formula & system & functional & remark & result \\
\hline
Ta impurity at the Σ5 (210)[001] symmetric tilt grain boundary in face-centered cubic Ir & solute replacing Ir at 1.9 Å from the GB plane, coverage of 1 atom per 0.83 nm² & r²SCAN & this method missed its lab check & segregation energy from a substitutional site in bulk Ir (negative if bound) -0.05 eV \\
interfacial Ru in the Ir(111)/Ti-TiN(111) coincidence interface (Ti-terminated TiN) & one impurity atom per 1.02 nm², near-coincidence match of 16:13 surface cells, in-plane rotation 13.9°, misfit accommodated by straining TiN 0.8% and 0.8% & PBEsol & not checked against measurements; an idealized interface, with no sites tried inside the TiN & segregation energy from a substitutional site in bulk Ir (negative if bound) (most stable site) 0.03 eV \\
Ru at the Ir(111)/α-quartz SiO$_{2}$(0001) coincidence interface with O-terminated SiO$_{2}$ & substitution at the most compressed Ir site, coverage one solute per 0.83 nm², 13 and 4 surface cells matched, relative rotation 13.9°, SiO$_{2}$ strained -0.4% and -0.4% & r²SCAN & not checked against measurements; an idealized interface, with no sites tried inside the SiO2; the partner has distorted & segregation energy from a substitutional site in bulk Ir (negative if bound) 0.02 eV \\
silicon at the coincidence interface joining Ir(111) to a graphene bilayer & substituting on the most compressed Ir site, one solute atom per 0.83 nm², matched at 13:16 surface cells, rotated by 13.9°, graphene strained by -0.5% and -0.5% & r2SCAN+rVV10 & not checked against measurements; an idealized interface, with no sites tried inside the graphene & segregation energy from a substitutional site in bulk Ir (negative if bound) -0.35 eV \\
Cl impurity at the coincidence interface of (111)-oriented Ir and (0001)-oriented Ti & replacing one Ir atom 0.2 Å from the interface, one solute per 1.02 nm², 16:13 commensurate surface cells, twist angle 13.9°, in-plane strains of 2.7% and 2.7% in Ti & r²SCAN & not checked against measurements; an idealized interface, with no sites tried inside the Ti; the interface's composition is only metastable; a lower structure may exist; a lower, rearranged form isn't counted; the solute relaxes over 1 Å off that site & segregation energy from a substitutional site in bulk Ir (negative if bound) -2.13 eV \\
P at the coincidence interface of Ir(111) with Ta-terminated WC-type TaN(0001) & substituting on the most open Ir site, one solute atom per 1.02 nm², matched at 16:13 surface cells, rotated by 13.9°, TaN strained by 2.7% and 2.7% & r²SCAN & not checked against measurements; an idealized interface, with no sites tried inside the TaN & segregation energy from a substitutional site in bulk Ir (negative if bound) -1.05 eV \\
S segregated to the Ir(111)/Ru(0001) coherent interface & replacing one Ir atom 0.5 Å from the interface, one solute per 0.77 nm², 1:1 commensurate surface cells, twist angle 0°, in-plane strains of 0.5% and 0.5% in Ru & r²SCAN & not checked against measurements; an idealized interface, with no sites tried inside the Ru & segregation energy from a substitutional site in bulk Ir (negative if bound) -0.24 eV \\